formula  space group  method  result
Pa$_{3}$Si  Pm$\bar{3}$m  r2SCAN  theoretical density 13.67 g/cc; energy relative to competing phases 6 meV atom⁻¹; E$_{coh}$ 6.27 eV per atom; density of states at the Fermi level 1.86 per eV per atom
Al$_{8}$SbAs$_{7}$  F$\bar{4}$3m  r2SCAN  theoretical density 3.79 g/cc; energy relative to competing phases 20 meV atom⁻¹; E$_{coh}$ 3.77 eV per atom